Computed values

r2SCAN meta-GGA predicts that Pd migration by the interstitial mechanism in TaN (P-62m) (remark: not checked against measurements; may not be converged with the cell's size) has a solution energy at the highest saddle point, relative to bulk Pd of 11.02 eV.
rev-vdW-DF2 on r²SCAN+rVV10 geometries gives the reaction Al-O + HCl → Al-Cl + H-O of one molecule with one Al-O bond in amorphous phase of Zr2Al2O7 (at one 1.85 Å bond between the attacked Al (bonded to 5 O) and the leaving O (bonded to 1 Al and 3 Zr, at 91°, 101° and 110° to the bond), selected for its low transition state) (remark: the same calculation in r2SCAN+rVV10 missed its lab check on reaction energies; a learned potential made the glass; other bonds change too; the search is unsure in glasses with a metal; the molecule falls apart with no barrier; the attacked bond doesn't fully break) an energy of reaction from the separated gas molecule and glass, negative when energetically favored of 0.58 eV.